Relaxed structures from a DFT study of a Si vacancy near the interface of SiO2 on 4H-SiC(1-100)

They can include metastable forms and reference structures, such as a clean host or a free molecule. Learned potentials proposed many of the starting structures, and made any amorphous part.

A periodic cell (C80H4O69Si111, charge -1, net moment 1 μB), relaxed in r2SCAN:
264
Lattice="12.3112 0 0 0 10.0772 0 -0.1149 0.7693 25.09" pbc="T T T"
Si 7.677 5.155 0.211
Si 4.569 5.27 0.187
C 7.803 7.059 0.221
C 4.646 7.185 0.159
H 3.06 10.033 0.178
Si 1.515 5.285 0.348
C 1.525 7.176 0.254
Si 10.808 5.133 0.412
C 10.784 7.025 0.396
Si 6.136 2.682 1.144
Si 3.06 2.777 1.136
C 6.121 4.567 1.058
Si 3.095 7.761 1.135
Si 6.204 7.762 1.065
Si 0.019 2.645 1.194
Si 9.222 2.685 1.237
C 0.053 4.532 1.248
C 9.203 4.53 1.161
C 3.075 4.668 1.198
Si 9.255 7.74 1.226
Si 0.007 7.751 1.211
C 3.074 9.632 1.2
C 6.202 9.646 1.164
C 9.226 9.636 1.19
C 12.271 9.632 1.212
Si 4.626 0.2 2.023
C 4.588 2.096 2.002
Si 1.533 0.189 2.068
Si 7.699 0.178 2.101
Si 10.753 0.166 2.118
C 1.567 2.1 2.061
C 7.667 2.075 2.075
C 10.767 2.061 2.075
Si 6.168 5.208 2.885
C 3.106 7.13 2.908
C 6.191 7.108 2.859
Si 9.26 5.19 2.98
Si 3.102 5.252 2.962
C 0.013 7.091 2.96
C 9.249 7.085 2.971
Si 0.024 5.201 3.051
Si 4.602 2.705 3.796
Si 7.688 2.693 3.841
Si 10.776 2.693 3.839
C 4.639 4.595 3.797
C 7.695 4.578 3.819
Si 1.562 7.704 3.825
Si 7.706 7.719 3.826
Si 4.642 7.754 3.781
C 1.539 9.59 3.83
C 4.624 9.64 3.8
Si 1.539 2.73 3.859
C 10.8 4.566 3.89
Si 10.787 7.678 3.885
C 7.695 9.609 3.853
C 10.757 9.577 3.865
C 1.603 4.677 4.011
Si 3.068 0.179 4.693
Si 6.15 0.183 4.708
Si 9.234 0.158 4.745
C -0.004 2.003 4.651
C 3.069 2.074 4.686
C 6.135 2.074 4.689
C 9.227 2.058 4.728
Si -0.004 10.216 4.71
C 1.897 5.37 5.397
Si 4.617 5.244 5.559
Si 7.718 5.208 5.604
C 1.608 6.916 5.569
C 10.805 7.019 5.642
C 4.636 7.133 5.565
C 7.7 7.101 5.6
Si 10.974 4.998 5.876
C 2.951 4.699 6.343
Si 2.984 2.767 6.421
Si 12.135 2.76 6.354
Si 6.115 2.706 6.454
Si 9.202 2.679 6.512
C 6.136 4.593 6.46
C 9.231 4.55 6.543
Si 0.006 7.652 6.507
Si 3.078 7.73 6.465
Si 6.16 7.747 6.47
Si 9.259 7.691 6.496
C -0.006 9.577 6.478
C 3.035 9.631 6.464
C 6.132 9.636 6.479
C 9.224 9.595 6.508
C 4.541 2.116 7.295
C 1.42 2.156 7.291
Si 1.482 10.298 7.341
Si 4.572 10.279 7.334
C 10.72 2.043 7.414
C 7.639 2.064 7.357
Si 10.76 10.232 7.394
Si 7.675 10.251 7.37
Si 6.093 5.234 8.221
Si 2.965 5.264 8.198
Si 12.096 5.321 8.222
C 6.13 7.127 8.242
Si 9.183 5.215 8.293
C 3.038 7.15 8.26
C 9.202 7.112 8.286
C 12.261 7.19 8.336
Si 4.548 2.73 9.048
Si 1.427 2.742 9.07
Si 7.631 2.714 9.117
C 1.399 4.628 9.064
C 4.54 4.617 9.104
C 7.606 4.601 9.111
Si 4.601 7.751 9.125
C 4.573 9.64 9.106
C 7.662 9.636 9.147
C 1.484 9.677 9.138
Si 10.718 2.722 9.186
Si 1.493 7.791 9.153
Si 7.663 7.751 9.151
Si 10.713 7.77 9.203
C 10.733 9.648 9.189
C 10.659 4.607 9.277
C 3.003 2.083 9.876
C 6.065 2.085 9.941
C 9.157 2.091 10.032
Si 3.034 10.264 9.985
Si 6.103 10.278 9.98
Si 9.192 10.289 10.046
C -0.043 2.119 10.101
Si -0.044 10.294 10.075
Si 7.61 5.245 10.849
Si 4.595 5.237 10.934
Si 1.426 5.262 10.857
C 4.636 7.131 10.913
C 7.654 7.144 10.942
C 1.493 7.152 10.925
Si 10.671 5.267 11.046
C 10.683 7.161 11.012
Si 2.99 2.721 11.577
Si 6.026 2.69 11.689
C 2.981 4.608 11.701
Si 9.171 2.706 11.799
C 6.151 4.564 11.839
C 9.076 4.582 11.806
Si 3.083 7.716 11.757
Si 6.144 7.814 11.822
Si 12.256 7.78 11.807
C 3.046 9.589 11.776
C 6.108 9.688 11.753
C 9.192 9.708 11.842
Si -0.046 2.774 11.912
C 12.237 4.668 11.924
Si 9.149 7.83 11.878
C -0.044 9.644 11.881
C 1.579 2.065 12.635
C 4.473 2.106 12.562
C 7.557 2.131 12.625
Si 4.559 10.294 12.632
C 10.704 2.105 12.713
Si 1.543 10.239 12.676
Si 7.615 10.343 12.667
Si 10.735 10.309 12.785
O 8.628 4.954 13.174
O 3.259 6.942 13.215
O 12.228 7.123 13.316
Si 2.958 5.349 13.413
Si 7.082 4.457 13.511
O 6.349 7.511 13.459
O 8.945 7.576 13.516
Si 0.066 5.522 13.603
H 10.646 2.497 13.738
O 2.091 2.535 13.938
O 7.233 2.844 13.879
H 4.594 9.847 14.041
Si 3.735 2.789 14.096
O 1.546 5.261 14.188
O 1.71 9.735 14.214
O 7.574 9.736 14.187
O 3.977 4.416 14.285
Si 7.623 8.106 14.331
O 10.8 9.846 14.365
O 11.372 5.102 14.802
O 6.589 5.135 14.859
O 4.179 2.1 15.467
O 2.777 7.749 15.737
Si 1.744 9.009 15.652
O 7.625 7.829 15.931
Si 11.17 9.419 15.885
O 0.22 8.528 15.953
Si 11.325 4.693 16.363
Si 6.089 5.168 16.384
O 11.013 3.105 16.456
O 5.062 6.421 16.475
O 9.943 8.674 16.6
O 11.501 0.62 16.806
Si 3.971 7.54 16.827
O 2.26 10.099 16.753
Si 4.176 2.851 16.898
O 5.468 3.792 16.966
O 2.939 3.879 17.075
O 0.436 4.942 17.143
O 10.115 5.461 17.092
O 4.611 9.04 17.084
Si 8.491 8.355 17.234
O 7.415 5.264 17.256
Si 11.693 2.041 17.469
O 0.933 2.433 17.71
Si 3.573 10.159 17.715
Si 1.525 3.939 17.834
O 4.15 1.586 17.918
Si 8.786 5.536 18.012
O 7.781 9.647 17.969
O 3.242 7.122 18.219
O 8.655 7.146 18.341
O 11.037 2.152 18.935
O 8.884 4.368 19.155
O 3.197 9.606 19.195
O 1.818 4.34 19.372
Si 8.034 10.203 19.507
Si 3.351 8.026 19.563
O 9.606 9.787 19.63
O 7.905 1.787 19.791
O 4.842 7.778 20.132
Si 8.569 3.252 20.326
O 11.723 8.169 20.352
Si 11.294 2.169 20.537
O 2.113 7.614 20.49
O 7.032 9.313 20.479
Si 10.693 9.377 20.755
Si 1.224 4.348 20.878
O 11.552 0.65 21.047
O 0.216 3.09 21.015
O 9.92 2.802 21.105
O 0.408 5.746 21.063
Si 0.635 7.353 21.085
Si 6.13 8.06 21.07
O 6.96 6.672 21.244
O 7.795 4.179 21.447
O 2.451 4.155 21.951
O 9.707 8.97 21.959
Si 7.829 5.647 22.178
O 9.274 6.42 22.352
O 5.502 8.328 22.525
O 0.64 7.904 22.588
Si 9.41 7.882 23.087
O 2.961 8.96 23.127
Si 2.76 4.509 23.507
Si 4.501 8.92 23.626
O 7.352 5.466 23.727
Si 1.432 8.788 23.669
O 0.798 10.303 23.702
O 5.002 10.484 23.738
O 4.116 5.415 23.762
O 7.681 0.883 23.864
O 10.53 0.867 23.905
O 1.476 5.418 23.929
O 8.03 8.227 23.913
H 10.782 5.48 24.092
O 10.685 8.107 24.065
Si 12.016 1.037 24.592
Si 6.207 1.106 24.563
Si 9.102 1.194 24.618
O 2.882 3.256 24.572
O 5.995 2.716 24.749
O -0.054 2.655 24.792
O 9.099 2.817 24.82

A periodic cell (C80H4O69Si111), relaxed in r2SCAN:
264
Lattice="12.3112 0 0 0 10.0772 0 -0.1149 0.7693 25.09" pbc="T T T"
Si 7.647 5.161 0.192
Si 4.544 5.28 0.193
C 7.784 7.064 0.214
C 4.626 7.193 0.16
H 3.04 10.043 0.181
C 1.51 7.182 0.251
Si 10.793 5.14 0.405
Si 1.498 5.293 0.35
C 10.769 7.031 0.394
Si 6.113 2.689 1.139
Si 3.04 2.788 1.146
C 9.177 4.533 1.139
C 6.097 4.574 1.057
Si 3.077 7.771 1.131
Si 6.185 7.77 1.058
Si 0.004 2.65 1.194
Si 9.2 2.687 1.225
C 3.049 4.677 1.219
Si 9.236 7.747 1.214
Si -0.005 7.759 1.203
C 3.055 9.642 1.204
C 9.208 9.641 1.185
C 12.258 9.638 1.212
C 6.183 9.653 1.161
C 0.034 4.54 1.258
Si 4.609 0.209 2.022
C 4.569 2.105 2.008
Si 1.516 0.202 2.07
Si 7.68 0.183 2.092
Si 10.736 0.164 2.107
C 1.546 2.115 2.079
C 7.647 2.079 2.069
C 10.748 2.058 2.068
Si 6.137 5.215 2.876
Si 9.205 5.199 2.934
C 3.089 7.143 2.912
C 6.172 7.115 2.857
Si 0.016 5.215 3.046
Si 3.075 5.268 2.982
C 0.003 7.1 2.961
C 9.232 7.091 2.964
Si 4.584 2.714 3.799
Si 7.663 2.696 3.831
Si 10.746 2.677 3.821
C 4.614 4.605 3.806
C 7.665 4.583 3.808
C 10.752 4.557 3.83
Si 1.555 7.723 3.826
Si 7.687 7.727 3.818
Si 4.629 7.765 3.781
C 1.52 9.612 3.839
C 7.678 9.615 3.848
C 4.608 9.65 3.803
Si 1.524 2.748 3.88
Si 10.776 7.681 3.868
C 10.744 9.581 3.867
C 1.557 4.692 4.07
Si -0.022 0.153 4.717
Si 3.057 0.191 4.698
Si 6.135 0.189 4.707
Si 9.214 0.158 4.738
C 12.278 2.044 4.68
C 3.054 2.087 4.699
C 6.118 2.08 4.69
C 9.205 2.059 4.721
C 1.879 5.402 5.455
Si 7.674 5.217 5.589
Si 4.604 5.258 5.563
C 1.626 6.935 5.574
C 10.807 6.989 5.641
C 4.634 7.144 5.567
C 7.692 7.107 5.594
Si 10.813 4.997 5.676
Si 2.978 2.78 6.433
Si 12.104 2.784 6.397
C 2.944 4.72 6.359
Si 6.103 2.71 6.454
Si 9.176 2.675 6.502
C 6.118 4.596 6.462
C 9.188 4.558 6.513
Si 0.02 7.652 6.489
Si 3.088 7.747 6.474
Si 9.247 7.689 6.495
Si 6.156 7.755 6.473
C -0.017 9.576 6.479
C 3.03 9.645 6.472
C 6.126 9.642 6.48
C 9.221 9.592 6.502
C 4.534 2.124 7.304
C 1.405 2.175 7.302
Si 1.475 10.301 7.345
Si 4.57 10.286 7.342
C 10.704 2.049 7.409
C 7.63 2.063 7.356
Si 7.67 10.248 7.37
Si 10.753 10.229 7.389
Si 6.111 5.234 8.225
Si 3.016 5.266 8.221
C 6.144 7.127 8.242
Si 9.192 5.216 8.272
Si 12.247 5.276 8.328
C -0.023 7.138 8.305
C 3.061 7.15 8.265
C 9.211 7.108 8.278
Si 1.454 2.723 9.096
Si 4.564 2.728 9.061
Si 7.642 2.709 9.12
C 1.48 4.609 9.124
C 4.573 4.616 9.122
C 7.634 4.596 9.102
Si 4.621 7.753 9.135
C 4.586 9.639 9.111
C 7.673 9.634 9.146
C 1.492 9.669 9.137
Si 10.73 2.705 9.183
C 10.707 4.598 9.214
Si 1.521 7.781 9.15
Si 7.673 7.75 9.153
Si 10.725 7.751 9.189
C 10.75 9.634 9.179
C 3.023 2.072 9.89
C 6.081 2.084 9.947
C 9.175 2.084 10.027
Si 3.049 10.254 9.995
Si 6.117 10.277 9.988
Si 9.207 10.277 10.046
C -0.032 2.112 10.102
Si -0.033 10.285 10.081
Si 7.631 5.242 10.844
Si 1.471 5.261 10.9
C 1.514 7.15 10.925
C 4.656 7.13 10.92
C 7.673 7.139 10.939
Si 4.625 5.237 10.954
Si 10.706 5.264 11.027
C 10.706 7.154 10.996
Si 3.014 2.715 11.595
Si 6.047 2.688 11.701
C 3.018 4.604 11.728
Si 9.192 2.694 11.797
C 6.183 4.561 11.844
C 9.104 4.57 11.779
Si 3.104 7.716 11.768
Si -0.037 7.777 11.808
Si 6.165 7.812 11.829
C 3.063 9.586 11.782
C 6.126 9.686 11.757
C 9.211 9.701 11.839
Si -0.029 2.766 11.92
C -0.052 4.662 11.921
Si 9.167 7.824 11.878
C -0.029 9.639 11.88
C 1.597 2.061 12.641
C 4.495 2.103 12.575
C 7.582 2.127 12.626
Si 4.579 10.291 12.643
C 10.721 2.099 12.715
Si 1.559 10.234 12.685
Si 7.635 10.338 12.671
Si 10.751 10.302 12.791
O 8.672 4.951 13.149
O 3.277 6.942 13.222
O 12.236 7.116 13.311
Si 2.983 5.35 13.439
Si 7.126 4.458 13.515
O 6.373 7.506 13.459
O 8.966 7.569 13.511
Si 0.076 5.518 13.612
H 10.657 2.49 13.74
O 2.107 2.538 13.941
O 7.274 2.845 13.878
H 4.612 9.836 14.048
Si 3.752 2.786 14.114
O 1.56 5.261 14.189
O 1.722 9.725 14.217
O 7.598 9.729 14.187
O 3.997 4.413 14.309
Si 7.646 8.099 14.337
O 10.814 9.836 14.364
O 11.381 5.095 14.802
O 6.63 5.137 14.859
O 4.187 2.087 15.478
O 2.789 7.743 15.739
Si 1.756 9.002 15.661
O 7.643 7.821 15.932
Si 11.183 9.415 15.891
O 0.231 8.521 15.953
Si 11.336 4.689 16.369
Si 6.106 5.166 16.384
O 11.022 3.102 16.458
O 5.073 6.415 16.462
O 9.952 8.677 16.603
O 11.52 0.619 16.799
Si 3.984 7.532 16.831
O 2.274 10.098 16.752
Si 4.192 2.844 16.911
O 5.486 3.785 16.953
O 2.955 3.872 17.088
O 0.45 4.939 17.139
O 10.125 5.46 17.091
O 4.622 9.032 17.089
Si 8.502 8.354 17.241
O 7.423 5.268 17.266
Si 11.702 2.038 17.472
O 0.941 2.432 17.716
Si 3.585 10.153 17.72
Si 1.535 3.937 17.839
O 4.168 1.578 17.927
Si 8.798 5.536 18.017
O 7.78 9.644 17.966
O 3.253 7.109 18.22
O 8.67 7.146 18.346
O 11.038 2.142 18.934
O 8.895 4.369 19.158
O 3.195 9.597 19.195
O 1.818 4.342 19.378
Si 8.027 10.206 19.503
Si 3.346 8.017 19.563
O 9.599 9.789 19.629
O 7.899 1.789 19.785
O 4.832 7.772 20.145
Si 8.569 3.25 20.323
O 11.711 8.163 20.347
Si 11.29 2.162 20.537
O 2.102 7.607 20.484
O 7.023 9.319 20.477
Si 10.685 9.374 20.75
Si 1.213 4.344 20.878
O 0.211 3.083 21.016
O 9.915 2.793 21.106
O 0.397 5.741 21.068
Si 0.624 7.348 21.077
Si 6.125 8.065 21.069
O 11.547 10.721 21.052
O 6.962 6.68 21.241
O 7.792 4.178 21.444
O 2.436 4.153 21.96
O 9.698 8.966 21.956
Si 7.818 5.645 22.169
O 9.265 6.412 22.372
O 5.503 8.331 22.532
O 0.626 7.903 22.583
Si 9.4 7.882 23.083
O 2.948 8.958 23.122
Si 2.737 4.508 23.512
Si 4.488 8.922 23.617
O 7.319 5.468 23.717
Si 1.418 8.79 23.657
O 0.788 10.307 23.703
O 4.98 10.489 23.739
O 4.087 5.42 23.777
O 7.662 0.889 23.862
O 10.518 0.872 23.905
O 1.452 5.415 23.941
O 8.023 8.239 23.914
H 10.787 5.476 24.091
O 10.675 8.112 24.065
Si 12.005 1.042 24.585
Si 6.186 1.113 24.556
Si 9.085 1.197 24.607
O 2.86 3.262 24.588
O 5.971 2.723 24.748
O -0.064 2.66 24.797
O 9.084 2.82 24.812

A periodic cell (C80H4O69Si111, charge +1, net moment 1 μB), relaxed in r2SCAN:
264
Lattice="12.3112 0 0 0 10.0772 0 -0.1149 0.7693 25.09" pbc="T T T"
Si 7.625 5.169 0.19
Si 4.518 5.283 0.216
C 7.766 7.073 0.217
C 4.601 7.193 0.185
H 3.033 10.017 0.184
C 1.491 7.181 0.264
Si 10.773 5.144 0.401
Si 1.479 5.292 0.357
C 10.752 7.034 0.413
Si 6.098 2.695 1.137
Si 3.027 2.789 1.146
C 9.157 4.543 1.139
C 6.076 4.579 1.066
Si 3.05 7.765 1.146
Si 6.167 7.777 1.06
Si 9.186 2.7 1.226
Si 12.3 2.655 1.182
Si 9.216 7.762 1.21
Si 12.298 7.766 1.213
C 3.043 9.632 1.214
C 12.24 9.641 1.21
C 6.17 9.659 1.163
C 9.195 9.656 1.183
C 0.013 4.543 1.255
C 3.016 4.681 1.252
Si 1.501 0.205 2.042
Si 4.599 0.209 2.02
C 4.555 2.104 2.011
Si 7.667 0.194 2.087
Si 10.721 0.191 2.096
C 1.531 2.094 2.054
C 7.635 2.089 2.068
C 10.743 2.083 2.078
Si 6.111 5.218 2.88
Si 9.182 5.213 2.922
C 6.15 7.119 2.862
Si -0.003 5.195 3.04
Si 3.024 5.244 3.03
C -0.003 7.103 3.008
C 3.046 7.138 2.968
C 9.214 7.11 2.962
Si 1.513 2.696 3.841
Si 4.575 2.709 3.797
Si 7.651 2.708 3.825
Si 10.738 2.703 3.835
C 4.588 4.598 3.811
C 7.645 4.596 3.804
C 10.725 4.59 3.825
Si 7.666 7.74 3.813
Si 10.746 7.743 3.842
Si 1.526 7.806 3.826
Si 4.613 7.762 3.782
C 4.598 9.644 3.804
C 7.669 9.626 3.846
C 1.502 9.657 3.837
C 10.735 9.624 3.856
C 1.51 4.602 4.06
Si 3.059 0.2 4.693
Si 6.127 0.192 4.704
Si 9.2 0.187 4.731
Si 12.27 0.197 4.717
C 3.049 2.075 4.699
C 6.113 2.083 4.688
C 9.198 2.081 4.715
C 12.276 2.074 4.71
C 1.503 4.785 5.62
Si 4.52 5.22 5.568
Si 7.656 5.226 5.58
Si 10.801 5.215 5.584
C 4.558 7.122 5.562
C 7.664 7.119 5.589
C 10.782 7.113 5.606
C 0.132 4.595 6.394
C 2.869 4.597 6.393
Si -0.021 2.694 6.474
Si 3.021 2.693 6.462
Si 6.114 2.71 6.452
Si 9.21 2.711 6.484
C 6.082 4.599 6.453
C 9.236 4.601 6.473
Si 9.207 7.748 6.497
Si 3.054 7.794 6.47
Si 6.122 7.75 6.477
Si 12.252 7.799 6.521
C -0.025 9.648 6.492
C 3.034 9.65 6.471
C 6.123 9.635 6.475
C 9.213 9.633 6.499
C 4.576 2.086 7.317
C 7.659 2.088 7.342
C 1.492 2.071 7.363
C 10.753 2.096 7.386
Si 1.504 10.274 7.388
Si 4.588 10.269 7.354
Si 7.666 10.269 7.368
Si 10.74 10.277 7.399
Si -0.005 5.217 8.225
Si 2.995 5.216 8.223
Si 6.106 5.226 8.219
C 3.02 7.116 8.223
C 6.133 7.119 8.234
Si 9.212 5.229 8.25
C -0.015 7.116 8.255
C 9.208 7.123 8.26
Si 1.481 2.696 9.133
Si 4.579 2.71 9.071
Si 7.656 2.713 9.114
C 1.483 4.586 9.148
C 4.572 4.601 9.116
C 7.648 4.601 9.075
Si 4.61 7.737 9.122
Si 7.667 7.753 9.147
C 4.583 9.618 9.11
C 7.674 9.639 9.136
Si 10.753 2.718 9.178
C 10.749 4.611 9.162
Si 1.508 7.752 9.156
Si 10.723 7.753 9.174
C 1.495 9.632 9.155
C 10.756 9.639 9.167
C 3.046 2.049 9.912
C 6.098 2.077 9.946
C 9.194 2.086 10.008
Si 3.054 10.232 10.013
Si 6.12 10.269 9.989
Si 9.211 10.278 10.044
C -0.022 2.1 10.107
Si -0.029 10.275 10.091
Si 7.638 5.237 10.825
Si 1.476 5.236 10.917
C 1.512 7.128 10.923
C 4.647 7.116 10.903
C 7.673 7.136 10.923
Si 4.626 5.222 10.954
Si 10.726 5.258 10.994
C 10.712 7.152 10.974
Si 3.029 2.7 11.614
Si 6.056 2.68 11.704
C 3.026 4.59 11.735
C 9.117 4.563 11.742
Si 9.204 2.688 11.785
C 6.193 4.555 11.827
Si 3.104 7.702 11.77
Si -0.036 7.768 11.807
Si 6.165 7.805 11.82
C 3.068 9.571 11.791
C 6.129 9.678 11.751
C 9.216 9.697 11.829
Si -0.022 2.756 11.932
C -0.053 4.652 11.922
Si 9.167 7.819 11.868
C -0.025 9.629 11.882
C 4.51 2.092 12.587
C 7.596 2.122 12.615
C 1.605 2.049 12.651
C 10.725 2.09 12.714
Si 1.563 10.22 12.698
Si 4.587 10.279 12.653
Si 7.641 10.332 12.667
Si 10.754 10.293 12.798
O 8.691 4.957 13.112
O 3.283 6.929 13.22
O 12.226 7.106 13.305
Si 2.988 5.338 13.447
O 6.375 7.498 13.446
Si 7.147 4.461 13.502
O 8.964 7.565 13.497
Si 0.07 5.509 13.618
H 10.651 2.483 13.739
O 2.118 2.527 13.947
O 7.302 2.848 13.864
Si 3.763 2.775 14.129
H 4.625 9.817 14.055
O 1.558 5.253 14.181
O 1.727 9.704 14.221
O 7.599 9.722 14.179
O 4.003 4.404 14.316
Si 7.646 8.092 14.333
O 10.815 9.822 14.364
O 6.637 5.138 14.839
O 11.379 5.091 14.808
O 4.199 2.073 15.487
O 2.792 7.727 15.749
Si 1.76 8.988 15.673
O 7.643 7.82 15.926
Si 11.184 9.407 15.898
O 0.231 8.511 15.956
Si 11.348 4.686 16.38
Si 6.12 5.158 16.372
O 11.03 3.1 16.462
O 5.084 6.403 16.458
O 9.947 8.678 16.607
O 11.526 0.617 16.793
Si 3.992 7.517 16.838
O 2.283 10.089 16.754
Si 4.21 2.833 16.921
O 5.504 3.774 16.94
O 2.972 3.86 17.099
O 0.471 4.933 17.13
O 10.149 5.463 17.114
O 4.628 9.019 17.091
O 7.451 5.254 17.231
Si 8.496 8.352 17.244
Si 11.709 2.033 17.473
O 0.948 2.425 17.718
Si 3.595 10.142 17.724
Si 1.548 3.928 17.84
O 4.184 1.564 17.933
Si 8.805 5.531 18.016
O 7.771 9.637 17.974
O 3.268 7.095 18.232
O 8.66 7.14 18.345
O 11.042 2.133 18.935
O 8.884 4.368 19.163
O 3.198 9.588 19.197
O 1.82 4.337 19.38
Si 8.017 10.205 19.51
Si 3.345 8.01 19.57
O 9.589 9.786 19.639
O 7.893 1.787 19.793
O 4.822 7.77 20.176
Si 8.565 3.248 20.326
O 11.704 8.161 20.352
Si 11.289 2.159 20.536
O 2.095 7.606 20.489
O 7.014 9.322 20.493
Si 10.681 9.374 20.752
Si 1.208 4.341 20.875
O 0.21 3.078 21.021
O 9.914 2.791 21.105
O 0.39 5.736 21.068
Si 0.616 7.343 21.075
Si 6.121 8.067 21.085
O 11.543 10.719 21.059
O 6.965 6.686 21.255
O 7.796 4.178 21.455
O 2.429 4.159 21.966
O 9.704 8.967 21.969
Si 7.816 5.644 22.175
O 9.261 6.411 22.401
O 0.614 7.889 22.589
O 5.504 8.323 22.56
Si 9.401 7.887 23.094
O 2.934 8.948 23.135
Si 2.722 4.513 23.513
Si 4.473 8.918 23.625
O 7.302 5.469 23.723
Si 1.401 8.784 23.655
O 0.776 10.303 23.707
O 4.063 5.432 23.802
O 4.957 10.488 23.751
O 7.644 0.901 23.862
O 10.5 0.873 23.901
O 8.022 8.254 23.926
O 1.435 5.413 23.953
H 10.771 5.483 24.089
O 10.675 8.122 24.087
Si 11.988 1.041 24.573
Si 6.168 1.118 24.553
Si 9.07 1.208 24.598
O 2.851 3.269 24.594
O -0.086 2.66 24.792
O 5.953 2.728 24.75
O 9.081 2.83 24.816
